{"compound": "bond scission in SiICH3* giving CH3* and SiI* on C49-TiSi2(021) terminated by Si atoms (lattice constants a < c < b)", "method": "harmonic transition-state theory on rev-vdW-DF2", "remark": "this method missed its lab check on barriers", "log10 of the forward rate constant in s⁻¹ (200 °C)": -0.1, "log10 of the forward rate constant in s⁻¹ (300 °C)": 2.2, "log10 of the forward rate constant in s⁻¹ (400 °C)": 3.8, "log10 of the backward rate constant in s⁻¹ (300 °C, per site at unit coverages)": -1.8}